Relaxed structures from a DFT study of O at the Σ11 (113)[1-10] symmetric tilt grain boundary in fcc Au

They can include metastable forms and reference structures, such as a clean host or a free molecule. Learned potentials proposed many of the starting structures, and made any amorphous part.

A periodic cell (Au108O), relaxed in r2SCAN:
109
Lattice="12.3734 0 0 0 12.3734 0 0 0 12.3734" pbc="T T T"
Au 4.126 0.005 0.004
Au 8.25 0.004 0.001
Au 6.183 2.063 -0.001
Au 10.308 2.064 0.003
Au 0.002 4.13 0.005
Au 2.059 6.185 0.002
Au 0.003 8.259 0.003
Au 2.061 10.314 0.004
O 1.034 1.032 1.038
Au 6.185 0.001 2.063
Au 10.312 0.006 2.057
Au 4.126 2.058 2.06
Au 8.252 2.063 2.063
Au 2.056 4.123 2.057
Au 6.197 4.124 2.07
Au 10.233 4.211 2.072
Au 0.002 6.188 2.063
Au 4.121 6.195 2.071
Au 8.234 6.209 2.067
Au 6.205 8.23 2.067
Au 10.317 8.247 2.071
Au 2.062 8.252 2.062
Au 4.204 10.229 2.071
Au 0.01 10.318 2.059
Au 8.241 10.316 2.07
Au 12.161 2.27 2.266
Au 2.274 12.172 2.268
Au 0.002 0.008 4.126
Au 2.057 2.061 4.125
Au 6.198 2.069 4.125
Au 4.112 4.109 4.109
Au 8.23 4.143 4.141
Au 2.068 6.195 4.123
Au 6.18 6.18 4.129
Au 10.299 6.212 4.14
Au 4.139 8.225 4.141
Au 12.369 8.242 4.124
Au 8.258 8.258 4.132
Au 6.208 10.296 4.139
Au 10.326 10.329 4.114
Au 8.243 12.371 4.123
Au 10.234 2.075 4.21
Au 12.369 4.205 4.208
Au 2.068 10.232 4.204
Au 4.207 12.367 4.206
Au 2.06 0.005 6.184
Au 0.001 2.064 6.189
Au 4.123 2.071 6.194
Au 8.233 2.07 6.207
Au 2.071 4.124 6.194
Au 6.182 4.13 6.18
Au 10.297 4.144 6.212
Au 4.129 6.18 6.179
Au 8.244 6.194 6.194
Au 12.37 6.207 6.207
Au 2.066 8.232 6.204
Au 6.192 8.245 6.194
Au 10.31 8.258 6.181
Au 4.137 10.297 6.206
Au 8.256 10.31 6.179
Au 12.368 10.317 6.194
Au 6.207 12.37 6.205
Au 10.311 12.371 6.198
Au 2.062 2.063 8.248
Au 6.203 2.071 8.23
Au 10.312 2.071 8.243
Au 4.138 4.142 8.228
Au 12.365 4.127 8.243
Au 2.066 6.208 8.232
Au 6.192 6.192 8.245
Au 8.243 8.248 8.242
Au 12.37 8.236 8.234
Au 2.069 10.315 8.24
Au 10.297 10.297 8.228
Au 4.125 12.368 8.237
Au 8.23 12.37 8.233
Au 12.372 0.003 8.252
Au 8.256 4.132 8.259
Au 10.307 6.187 8.259
Au 4.127 8.257 8.255
Au 6.178 10.308 8.256
Au 4.204 2.073 10.228
Au 2.064 4.206 10.231
Au 12.367 10.238 10.232
Au 10.227 12.364 10.23
Au 2.062 0.003 10.306
Au 0.007 2.063 10.309
Au 8.239 2.071 10.313
Au 6.206 4.143 10.299
Au 10.326 4.116 10.325
Au 4.135 6.207 10.297
Au 8.256 6.185 10.309
Au 12.367 6.202 10.314
Au 2.067 8.243 10.315
Au 10.296 8.234 10.299
Au 6.179 8.254 10.308
Au 4.111 10.327 10.323
Au 8.225 10.297 10.298
Au 6.194 12.371 10.311
Au 2.266 2.262 12.159
Au 12.164 12.183 12.157
Au 8.242 4.122 12.367
Au 4.202 4.204 12.372
Au 6.204 6.206 12.372
Au 10.316 6.202 12.368
Au 4.119 8.24 12.365
Au 8.231 8.235 12.371
Au 10.234 10.238 12.371
Au 6.193 10.315 12.367

A periodic cell (Au107O), relaxed in r2SCAN:
108
Lattice="12.3734 0 0 0 12.3734 0 0 0 12.3734" pbc="T T T"
Au 6.24 2.01 0.008
O 8.985 11.637 0.739
Au 2.057 0.01 2.049
Au 6.191 0.013 2.034
Au 0.03 2.115 2.047
Au 4.131 2.066 2.047
Au 8.235 2.059 2.035
Au 6.182 4.121 2.048
Au 8.238 6.194 2.047
Au 12.355 6.2 2.049
Au 6.134 8.222 2.048
Au 10.283 8.275 2.032
Au 12.343 10.339 2.034
Au 10.381 0.144 2.137
Au 2.068 4.139 2.053
Au 10.302 4.127 2.053
Au 4.109 6.181 2.054
Au 2.045 8.266 2.051
Au 8.101 10.248 2.136
Au 4.119 10.319 2.055
Au 4.107 0.011 4.122
Au 8.226 0.021 4.123
Au 12.369 0.031 4.118
Au 2.071 2.08 4.122
Au 6.185 2.063 4.112
Au -0.001 4.146 4.122
Au 4.124 4.127 4.123
Au 8.237 4.146 4.122
Au 2.046 6.202 4.114
Au 6.172 6.181 4.121
Au 10.298 6.2 4.107
Au 4.101 8.25 4.123
Au 8.223 8.256 4.12
Au 12.344 8.275 4.098
Au 2.044 10.325 4.107
Au 10.277 10.34 4.093
Au 10.297 2.114 4.156
Au 6.131 10.323 4.158
Au 2.043 0.013 6.166
Au 6.176 0.013 6.198
Au 10.298 0.012 6.179
Au 4.129 2.068 6.19
Au 8.237 2.069 6.196
Au 12.371 2.079 6.193
Au 2.059 4.133 6.186
Au 6.182 4.122 6.19
Au 10.304 4.14 6.192
Au 4.114 6.191 6.184
Au 8.237 6.204 6.17
Au 12.361 6.2 6.17
Au 6.167 8.249 6.193
Au 2.046 8.261 6.171
Au 10.298 8.265 6.167
Au 4.109 10.32 6.194
Au 8.235 10.328 6.182
Au 12.356 10.323 6.169
Au 4.115 0.013 8.242
Au 12.37 0.01 8.229
Au 8.238 4.133 8.242
Au 12.367 4.122 8.249
Au 2.06 6.188 8.238
Au 10.3 6.182 8.233
Au 12.372 8.248 8.224
Au 4.123 8.254 8.249
Au 8.232 8.254 8.229
Au 2.066 10.32 8.232
Au 10.303 10.319 8.238
Au 8.246 0.003 8.264
Au 2.064 2.067 8.254
Au 6.198 2.054 8.277
Au 10.294 2.064 8.257
Au 4.129 4.121 8.252
Au 6.18 6.186 8.256
Au 6.181 10.327 8.256
Au 2.067 0.011 10.303
Au 10.283 0.008 10.316
Au 4.151 2.052 10.321
Au 12.358 2.059 10.31
Au 2.064 4.12 10.304
Au 6.197 4.101 10.32
Au 10.292 4.118 10.305
Au 4.129 6.186 10.306
Au 8.236 6.182 10.304
Au 12.369 6.178 10.292
Au 2.069 8.25 10.293
Au 10.296 8.22 10.253
Au 6.186 8.269 10.314
Au 0.029 10.321 10.255
Au 4.129 10.33 10.305
Au 8.239 10.341 10.314
Au 8.257 2.008 10.366
Au 6.238 12.365 10.363
Au 10.383 10.24 12.229
Au 12.366 8.253 12.342
Au 4.138 0.006 12.368
Au 12.366 0.017 12.357
Au 2.068 2.068 12.359
Au 10.278 2.055 12.363
Au 4.118 4.133 12.362
Au 8.241 4.112 12.368
Au 12.37 4.144 12.359
Au 2.044 6.204 12.362
Au 6.181 6.183 12.36
Au 10.295 6.19 12.36
Au 4.105 8.253 12.361
Au 8.233 8.257 12.358
Au 2.056 10.326 12.361
Au 6.192 10.347 12.361

A periodic cell (Au108O), relaxed in r2SCAN:
109
Lattice="12.3734 0 0 0 12.3734 0 0 0 12.3734" pbc="T T T"
Au 0.015 0.022 0.018
Au 4.109 0.013 0.013
Au 0.014 4.113 0.015
Au 4.103 4.108 0.013
O 2.062 2.061 2.062
Au 4.364 2.058 2.062
Au 8.247 2.063 2.062
Au 12.131 2.069 2.061
Au 6.225 4.167 2.06
Au 10.268 4.172 2.062
Au 2.049 4.367 2.06
Au 4.162 6.225 2.062
Au 8.246 6.21 2.062
Au 12.329 6.239 2.063
Au 6.204 8.247 2.064
Au 2.06 8.25 2.062
Au 10.29 8.253 2.06
Au 4.166 10.261 2.061
Au 8.248 10.29 2.062
Au 12.332 10.274 2.062
Au 2.071 12.131 2.064
Au 6.226 12.328 2.062
Au 10.27 12.334 2.064
Au 0.017 0.019 4.11
Au 4.107 0.014 4.108
Au 0.011 4.113 4.111
Au 4.106 4.105 4.105
Au 8.249 4.133 4.133
Au 6.186 6.185 4.136
Au 10.31 6.19 4.14
Au 4.131 8.243 4.135
Au 8.248 8.25 4.133
Au 12.365 8.253 4.133
Au 6.183 10.31 4.139
Au 10.311 10.314 4.14
Au 8.248 12.367 4.132
Au 6.227 2.062 4.165
Au 10.27 2.063 4.168
Au 2.06 6.227 4.167
Au 2.065 10.268 4.167
Au 2.054 2.067 4.37
Au 4.165 2.067 6.225
Au 8.247 2.062 6.207
Au 12.329 2.066 6.233
Au 6.186 4.137 6.185
Au 10.311 4.139 6.188
Au 2.061 4.17 6.231
Au 4.137 6.184 6.185
Au 8.248 6.191 6.191
Au 12.359 6.189 6.188
Au 2.059 8.248 6.205
Au 6.189 8.247 6.191
Au 10.305 8.252 6.192
Au 4.135 10.309 6.186
Au 8.247 10.309 6.19
Au 12.361 10.312 6.187
Au 2.061 12.331 6.227
Au 6.183 12.361 6.184
Au 10.312 12.362 6.186
Au 2.06 2.063 8.249
Au 6.206 2.063 8.248
Au 10.288 2.064 8.249
Au 4.131 4.133 8.248
Au 8.247 4.136 8.249
Au 2.06 6.212 8.249
Au 6.189 6.19 8.249
Au 10.306 6.193 8.249
Au 4.132 8.248 8.246
Au 8.247 8.25 8.249
Au 2.061 10.288 8.249
Au 6.189 10.307 8.248
Au 10.305 10.31 8.248
Au 4.132 12.366 8.244
Au 8.247 12.364 8.248
Au 12.363 12.367 8.249
Au 12.362 4.134 8.253
Au 12.362 8.252 8.251
Au 4.165 2.061 10.264
Au 8.248 2.065 10.291
Au 12.328 2.06 10.271
Au 6.182 4.138 10.311
Au 10.311 4.139 10.313
Au 2.06 4.17 10.27
Au 4.133 6.189 10.31
Au 8.247 6.192 10.307
Au 12.359 6.191 10.311
Au 6.189 8.249 10.305
Au 2.062 8.252 10.293
Au 10.305 8.254 10.306
Au 4.136 10.312 10.309
Au 8.247 10.309 10.306
Au 12.357 10.316 10.312
Au 2.059 12.33 10.267
Au 6.183 12.361 10.309
Au 10.308 12.363 10.313
Au 2.066 2.06 12.126
Au 6.224 2.063 12.329
Au 10.267 2.064 12.332
Au 2.056 6.233 12.331
Au 2.061 10.273 12.329
Au 8.246 4.133 12.365
Au 6.183 6.186 12.358
Au 10.311 6.19 12.358
Au 4.129 8.247 12.364
Au 8.246 8.251 12.364
Au 12.363 8.257 12.363
Au 6.184 10.31 12.358
Au 10.308 10.316 12.361
Au 8.245 12.367 12.364

A periodic cell (Au110O), relaxed in r2SCAN with the first 15 atoms held:
111
Lattice="7.2911 4.8364 0 -7.2911 4.8364 0 0 0 27.6438" pbc="T T T"
Au -3.645 2.45 0
Au -0.729 2.45 0
Au 2.187 2.449 0
Au -2.187 7.286 0
Au 0.729 7.286 0
Au -6.562 5.073 1.371
Au -3.646 5.074 1.371
Au -0.729 5.074 1.371
Au 2.187 5.074 1.371
Au 5.104 5.074 1.371
Au -6.562 5.073 26.273
Au -3.646 5.074 26.273
Au -0.729 5.074 26.273
Au 2.187 5.074 26.273
Au 5.104 5.074 26.273
Au -2.188 2.866 2.507
Au 0.729 2.864 2.51
Au 3.646 2.865 2.51
Au -0.728 7.703 2.507
Au 2.188 7.702 2.512
Au -0.73 0.675 3.829
Au -5.103 5.51 3.826
Au -2.186 5.511 3.829
Au 0.73 5.51 3.827
Au 3.645 5.51 3.827
Au -3.641 3.3 5.014
Au -0.727 3.298 5.014
Au 2.188 3.301 5.018
Au -2.189 8.134 5.014
Au 0.726 8.136 5.014
Au 0.735 1.106 6.294
Au -3.649 5.943 6.294
Au -0.726 5.939 6.293
Au 2.188 5.941 6.295
Au 5.103 5.939 6.293
Au -5.103 3.728 7.487
Au -2.183 3.732 7.494
Au 0.74 3.738 7.505
Au 3.637 3.737 7.506
Au -0.731 8.569 7.493
Au -0.718 1.543 8.764
Au 2.189 1.549 8.79
Au -2.196 6.38 8.764
Au 0.733 6.363 8.78
Au 3.644 6.363 8.78
Au -3.656 4.153 9.943
Au -0.744 4.17 9.948
Au 5.123 4.17 9.948
Au 0.743 8.99 9.943
Au 2.189 4.151 10.034
Au -2.144 2.014 11.263
Au 0.746 1.967 11.303
Au 2.189 6.714 11.29
Au -3.659 6.803 11.303
Au -0.769 6.851 11.262
Au -5.102 4.423 12.408
Au -2.276 4.594 12.447
Au 0.508 4.638 12.394
Au 3.871 4.638 12.394
Au 6.655 4.594 12.447
Au 2.19 1.916 13.831
Au -0.738 2.34 13.831
O 2.189 4.1 13.825
Au -2.174 7.177 13.83
Au 0.71 7.18 13.831
Au 3.67 7.18 13.831
Au -5.102 4.423 15.249
Au -2.274 4.592 15.211
Au 6.653 4.592 15.211
Au 0.51 4.629 15.265
Au 3.869 4.629 15.265
Au -2.148 2.01 16.394
Au 0.747 1.962 16.354
Au 2.189 6.711 16.368
Au -3.66 6.798 16.354
Au -0.765 6.846 16.394
Au 2.189 4.146 17.62
Au -3.656 4.149 17.712
Au -0.746 4.165 17.709
Au 5.124 4.165 17.709
Au 0.742 8.985 17.712
Au -0.718 1.539 18.889
Au 2.189 1.544 18.863
Au -2.195 6.375 18.889
Au 0.733 6.358 18.874
Au 3.644 6.358 18.874
Au 0.74 3.732 20.145
Au 3.637 3.732 20.145
Au -5.103 3.725 20.168
Au -2.184 3.727 20.159
Au -0.731 8.564 20.159
Au 0.734 1.102 21.356
Au -3.649 5.938 21.356
Au -0.725 5.935 21.358
Au 2.188 5.937 21.355
Au 5.101 5.935 21.358
Au -3.641 3.297 22.635
Au -0.724 3.294 22.634
Au 2.188 3.297 22.632
Au -2.191 8.13 22.634
Au 0.725 8.134 22.635
Au -0.73 0.672 23.817
Au -5.103 5.508 23.821
Au -2.186 5.508 23.817
Au 0.731 5.508 23.821
Au 3.644 5.508 23.821
Au -2.189 2.866 25.139
Au 0.729 2.864 25.137
Au 3.646 2.864 25.137
Au -0.727 7.702 25.139
Au 2.188 7.7 25.135

A periodic cell (Au110O), relaxed in r2SCAN with the first 15 atoms held:
111
Lattice="7.2911 4.8364 0 -7.2911 4.8364 0 0 0 27.6438" pbc="T T T"
Au -3.645 2.45 0
Au -0.729 2.45 0
Au 2.187 2.449 0
Au -2.187 7.286 0
Au 0.729 7.286 0
Au -6.562 5.073 1.371
Au -3.646 5.074 1.371
Au -0.729 5.074 1.371
Au 2.187 5.074 1.371
Au 5.104 5.074 1.371
Au -6.562 5.073 26.273
Au -3.646 5.074 26.273
Au -0.729 5.074 26.273
Au 2.187 5.074 26.273
Au 5.104 5.074 26.273
Au -2.186 2.866 2.505
Au 0.729 2.866 2.504
Au 3.645 2.866 2.503
Au -0.731 7.703 2.505
Au 2.187 7.701 2.499
Au -0.731 0.674 3.818
Au -5.104 5.516 3.818
Au -2.186 5.51 3.818
Au 0.73 5.511 3.821
Au 3.645 5.511 3.82
Au -3.654 3.301 5.001
Au -0.728 3.298 5.006
Au 2.187 3.302 5.009
Au -2.189 8.135 5.006
Au 0.738 8.138 5.001
Au 0.734 1.107 6.269
Au -3.65 5.943 6.269
Au -0.718 5.939 6.267
Au 2.188 5.934 6.28
Au 5.094 5.939 6.267
Au -5.103 3.738 7.497
Au -2.197 3.741 7.47
Au 0.733 3.727 7.5
Au 3.643 3.727 7.5
Au -0.719 8.578 7.47
Au -0.764 1.545 8.702
Au -2.151 6.381 8.702
Au 2.188 1.518 8.773
Au 0.746 6.361 8.751
Au 3.629 6.361 8.751
Au -0.76 4.206 9.948
Au 5.135 4.206 9.948
Au -3.648 4.142 9.96
Au 2.188 4.068 9.993
Au 0.732 8.978 9.96
Au 0.458 1.994 11.156
Au -3.373 6.831 11.156
Au -2.299 1.937 11.316
Au 2.188 6.569 11.267
Au -0.617 6.774 11.316
O -5.103 6.276 12.342
Au -5.103 4.148 12.446
Au -2.186 4.551 12.443
Au 6.562 4.551 12.444
Au 0.694 4.511 12.518
Au 3.682 4.511 12.518
Au -0.759 2.357 13.86
Au 0.711 7.114 13.912
Au 3.664 7.114 13.913
Au -2.156 7.194 13.86
Au 2.188 2.639 14.149
Au -5.104 4.601 15.212
Au -2.243 4.606 15.193
Au 6.618 4.606 15.193
Au 0.646 4.624 15.307
Au 3.729 4.624 15.308
Au -2.165 1.99 16.404
Au -0.751 6.826 16.404
Au 2.188 6.81 16.402
Au 0.708 1.957 16.451
Au -3.624 6.793 16.451
Au -3.651 4.165 17.693
Au -0.756 4.171 17.725
Au 2.187 4.164 17.716
Au 5.131 4.171 17.725
Au 0.735 9.001 17.693
Au -0.732 1.541 18.916
Au 2.188 1.539 18.916
Au -2.184 6.378 18.916
Au 0.728 6.377 18.887
Au 3.646 6.377 18.887
Au -5.104 3.734 20.163
Au -2.198 3.735 20.176
Au 0.728 3.74 20.174
Au 3.647 3.74 20.174
Au -0.718 8.572 20.176
Au 0.731 1.107 21.376
Au -3.647 5.943 21.376
Au -0.726 5.943 21.371
Au 2.187 5.947 21.362
Au 5.101 5.943 21.371
Au -3.648 3.299 22.65
Au -0.729 3.299 22.647
Au -2.188 8.135 22.647
Au 0.732 8.136 22.65
Au 2.187 3.303 22.652
Au -0.73 0.676 23.827
Au -5.104 5.512 23.829
Au -2.187 5.513 23.827
Au 0.73 5.512 23.825
Au 3.645 5.512 23.825
Au -2.188 2.866 25.141
Au 0.73 2.867 25.144
Au 3.645 2.867 25.145
Au -0.728 7.702 25.141
Au 2.187 7.702 25.145

A periodic cell (Au110O), relaxed in r2SCAN with the first 15 atoms held:
111
Lattice="7.2911 4.8364 0 -7.2911 4.8364 0 0 0 27.6438" pbc="T T T"
Au -3.645 2.45 0
Au -0.729 2.45 0
Au 2.187 2.449 0
Au -2.187 7.286 0
Au 0.729 7.286 0
Au -6.562 5.073 1.371
Au -3.646 5.074 1.371
Au -0.729 5.074 1.371
Au 2.187 5.074 1.371
Au 5.104 5.074 1.371
Au -6.562 5.073 26.273
Au -3.646 5.074 26.273
Au -0.729 5.074 26.273
Au 2.187 5.074 26.273
Au 5.104 5.074 26.273
Au -2.188 2.864 2.501
Au 0.73 2.864 2.506
Au 3.646 2.863 2.508
Au -0.73 7.701 2.506
Au 2.188 7.7 2.501
Au -0.732 0.667 3.821
Au -5.107 5.504 3.819
Au -2.184 5.504 3.818
Au 0.733 5.504 3.821
Au 3.646 5.501 3.819
Au -3.645 3.286 5.004
Au -0.729 3.29 5
Au 2.191 3.288 5.014
Au -2.19 8.124 5.014
Au 0.73 8.126 5.001
Au 0.715 1.098 6.27
Au -3.645 5.922 6.263
Au -0.714 5.934 6.27
Au 2.195 5.923 6.281
Au 5.098 5.923 6.281
Au -5.111 3.711 7.478
Au -2.178 3.711 7.478
Au 0.731 3.737 7.495
Au 3.646 3.718 7.512
Au -0.729 8.573 7.495
Au 2.146 1.515 8.693
Au -2.144 6.351 8.693
Au -0.742 1.534 8.764
Au 3.647 6.341 8.764
Au 0.744 6.37 8.764
Au -3.644 4.103 9.925
Au -0.71 4.178 9.973
Au 2.199 4.157 10.002
Au 5.095 4.157 10.002
Au 0.712 9.014 9.973
Au -3.644 6.672 11.003
Au -2.153 2.021 11.25
Au 2.157 6.857 11.249
Au 0.724 1.98 11.277
Au -0.721 6.817 11.277
Au -5.115 4.625 12.451
Au -2.172 4.625 12.451
Au 0.723 4.606 12.466
Au 6.572 4.606 12.466
Au 3.648 4.881 12.478
O 3.647 2.751 12.968
Au -0.895 2.366 13.859
Au -3.644 2.501 13.853
Au 0.897 7.203 13.858
Au 1.794 2.299 13.971
Au -1.791 7.134 13.97
Au -5.106 4.613 15.238
Au -2.186 4.613 15.238
Au 0.745 4.633 15.232
Au 6.545 4.633 15.232
Au 3.645 4.669 15.268
Au -3.645 6.847 16.344
Au -2.2 2.002 16.43
Au 2.2 6.839 16.43
Au 0.684 1.972 16.47
Au -0.684 6.809 16.47
Au -3.646 4.202 17.701
Au -0.73 4.181 17.711
Au 2.187 4.166 17.692
Au 5.104 4.166 17.692
Au 0.73 9.018 17.711
Au -0.74 1.545 18.921
Au 2.196 1.551 18.9
Au -2.196 6.388 18.9
Au 0.74 6.382 18.921
Au 3.646 6.387 18.907
Au -5.099 3.746 20.173
Au -2.192 3.746 20.173
Au 0.735 3.739 20.166
Au 3.646 3.749 20.165
Au -0.735 8.576 20.166
Au 0.731 1.11 21.375
Au -0.731 5.946 21.375
Au 2.188 5.948 21.374
Au 5.103 5.948 21.374
Au -3.646 5.952 21.369
Au -0.726 3.304 22.642
Au 2.189 3.303 22.649
Au -2.19 8.139 22.648
Au 0.726 8.14 22.642
Au -3.646 3.306 22.652
Au -0.731 0.677 23.827
Au -5.103 5.513 23.826
Au -2.188 5.513 23.826
Au 0.731 5.513 23.827
Au 3.646 5.513 23.828
Au -2.186 2.867 25.141
Au 0.729 2.867 25.142
Au 3.645 2.868 25.146
Au -0.729 7.703 25.142
Au 2.186 7.703 25.141

A periodic cell (Au110O), relaxed in r2SCAN with the first 15 atoms held:
111
Lattice="7.2911 4.8364 0 -7.2911 4.8364 0 0 0 27.6438" pbc="T T T"
Au -3.645 2.45 0
Au -0.729 2.45 0
Au 2.187 2.449 0
Au -2.187 7.286 0
Au 0.729 7.286 0
Au -6.562 5.073 1.371
Au -3.646 5.074 1.371
Au -0.729 5.074 1.371
Au 2.187 5.074 1.371
Au 5.104 5.074 1.371
Au -6.562 5.073 26.273
Au -3.646 5.074 26.273
Au -0.729 5.074 26.273
Au 2.187 5.074 26.273
Au 5.104 5.074 26.273
Au -2.188 2.868 2.506
Au 0.729 2.868 2.507
Au 3.646 2.867 2.504
Au -0.728 7.703 2.506
Au 2.187 7.704 2.507
Au -0.727 0.679 3.824
Au -5.104 5.513 3.827
Au -2.187 5.514 3.827
Au 0.728 5.515 3.823
Au 3.645 5.515 3.824
Au -3.645 3.304 5.011
Au -0.731 3.305 5.013
Au 2.19 3.302 5.007
Au -2.189 8.139 5.007
Au 0.728 8.137 5.013
Au 0.733 1.111 6.288
Au -3.644 5.945 6.291
Au -0.73 5.946 6.29
Au 2.186 5.944 6.288
Au 5.102 5.946 6.279
Au -5.108 3.741 7.493
Au -2.187 3.748 7.495
Au 0.739 3.741 7.489
Au 3.647 3.736 7.494
Au -0.736 8.579 7.485
Au -0.737 1.558 8.744
Au 2.204 1.539 8.771
Au -2.185 6.393 8.783
Au 0.728 6.384 8.765
Au 3.648 6.374 8.757
Au -3.623 4.154 9.946
Au 0.696 9.018 9.942
Au -0.72 4.193 9.957
Au 2.204 4.164 9.971
Au 5.101 4.18 9.967
Au 0.731 2.002 11.216
Au 2.187 6.766 11.247
Au -2.152 2.011 11.273
Au -3.646 6.831 11.306
Au -0.716 6.831 11.287
Au -5.044 4.498 12.294
Au -2.176 4.636 12.443
Au 0.711 4.591 12.432
Au 6.545 4.609 12.43
Au 3.715 4.697 12.436
O 1.244 0.882 13.843
Au -0.819 2.463 13.825
Au 2.384 2.739 13.815
Au -2.078 7.212 13.831
Au 0.76 7.155 13.831
Au 3.616 7.26 13.829
Au -2.177 4.632 15.212
Au 0.71 4.575 15.223
Au 6.542 4.596 15.228
Au 3.711 4.689 15.22
Au -5.046 4.478 15.368
Au -3.652 6.821 16.34
Au -2.154 2.003 16.375
Au 0.725 1.986 16.444
Au -0.716 6.82 16.369
Au 2.185 6.752 16.413
Au -3.622 4.144 17.712
Au -0.721 4.183 17.695
Au 2.202 4.152 17.681
Au 5.096 4.17 17.688
Au 0.694 9.008 17.714
Au -0.741 1.55 18.908
Au 2.203 1.529 18.879
Au -2.188 6.383 18.867
Au 0.726 6.375 18.889
Au 3.647 6.364 18.896
Au -5.11 3.731 20.159
Au -2.186 3.741 20.158
Au 0.736 3.734 20.163
Au 3.645 3.729 20.159
Au -0.737 8.57 20.166
Au 0.732 1.105 21.36
Au -3.646 5.938 21.357
Au -0.731 5.94 21.36
Au 2.185 5.938 21.362
Au 5.101 5.939 21.369
Au -3.647 3.299 22.637
Au -0.732 3.299 22.637
Au 2.19 3.297 22.641
Au -2.189 8.134 22.642
Au 0.728 8.133 22.639
Au -0.726 0.675 23.822
Au -5.104 5.51 23.82
Au -2.189 5.512 23.82
Au 0.728 5.511 23.823
Au 3.644 5.513 23.824
Au -2.187 2.864 25.138
Au 0.729 2.867 25.139
Au 3.644 2.865 25.142
Au -0.728 7.701 25.14
Au 2.188 7.703 25.14

A periodic cell (Au110O), relaxed in r2SCAN with the first 15 atoms held:
111
Lattice="7.2911 4.8364 0 -7.2911 4.8364 0 0 0 27.6438" pbc="T T T"
Au -3.645 2.45 0
Au -0.729 2.45 0
Au 2.187 2.449 0
Au -2.187 7.286 0
Au 0.729 7.286 0
Au -6.562 5.073 1.371
Au -3.646 5.074 1.371
Au -0.729 5.074 1.371
Au 2.187 5.074 1.371
Au 5.104 5.074 1.371
Au -6.562 5.073 26.273
Au -3.646 5.074 26.273
Au -0.729 5.074 26.273
Au 2.187 5.074 26.273
Au 5.104 5.074 26.273
Au -2.189 2.869 2.508
Au 0.729 2.867 2.501
Au 3.648 2.869 2.508
Au -0.73 7.705 2.504
Au 2.188 7.705 2.504
Au -0.725 0.683 3.829
Au -5.107 5.52 3.829
Au -2.189 5.522 3.821
Au 0.73 5.52 3.824
Au 3.649 5.522 3.821
Au -3.641 3.32 5.006
Au -0.725 3.312 5.002
Au 2.185 3.312 5.002
Au 0.73 8.149 5
Au -2.19 8.156 5.007
Au 0.73 1.133 6.304
Au -3.651 5.978 6.291
Au -0.737 5.959 6.274
Au 2.197 5.959 6.274
Au 5.111 5.978 6.291
Au -5.081 3.766 7.46
Au -2.179 3.771 7.485
Au 0.731 3.757 7.487
Au 3.64 3.771 7.485
Au -0.749 8.603 7.46
Au 0.731 6.382 8.725
Au -0.71 1.586 8.811
Au 2.172 1.586 8.811
Au -2.204 6.433 8.767
Au 3.666 6.434 8.768
Au 0.731 8.951 9.818
Au -0.745 4.249 9.942
Au 2.207 4.249 9.941
Au -3.628 4.226 9.969
Au 5.09 4.226 9.969
Au -2.197 2.022 11.304
Au -3.631 6.859 11.303
Au -0.742 6.9 11.267
Au 2.205 6.901 11.267
Au 0.731 2.308 11.355
O -6.558 5.027 11.827
Au -1.963 4.584 12.499
Au 3.429 4.583 12.498
Au 0.733 4.797 12.48
Au -4.613 4.546 12.609
Au 6.079 4.544 12.608
Au -0.731 2.331 13.903
Au 2.19 2.333 13.903
Au -2.204 7.075 13.89
Au 3.663 7.074 13.89
Au 0.729 7.23 13.87
Au -2.25 4.506 15.239
Au 0.728 4.505 15.214
Au 3.706 4.506 15.24
Au -5.146 4.524 15.283
Au 6.603 4.523 15.284
Au -2.184 1.894 16.404
Au 0.729 1.913 16.402
Au -3.65 6.731 16.404
Au -0.726 6.713 16.368
Au 2.183 6.713 16.368
Au -3.643 4.088 17.713
Au -0.73 4.107 17.682
Au 2.187 4.107 17.682
Au 5.1 4.088 17.714
Au 0.729 8.925 17.719
Au -0.731 1.485 18.89
Au 2.189 1.485 18.89
Au -2.184 6.312 18.885
Au 0.729 6.313 18.879
Au 3.641 6.312 18.885
Au -5.103 3.685 20.164
Au -2.181 3.685 20.165
Au 0.729 3.687 20.151
Au 3.638 3.685 20.165
Au -0.73 8.522 20.164
Au 0.729 1.066 21.364
Au -3.644 5.901 21.363
Au -0.728 5.903 21.36
Au 2.185 5.903 21.36
Au 5.102 5.901 21.363
Au -3.646 3.27 22.639
Au -0.726 3.27 22.643
Au 2.184 3.27 22.643
Au -2.188 8.106 22.639
Au 0.729 8.107 22.644
Au -0.731 0.657 23.822
Au -5.102 5.493 23.822
Au -2.185 5.492 23.822
Au 0.729 5.492 23.82
Au 3.643 5.492 23.822
Au -2.188 2.86 25.14
Au 0.729 2.858 25.143
Au 3.646 2.86 25.14
Au -0.729 7.696 25.14
Au 2.187 7.696 25.14
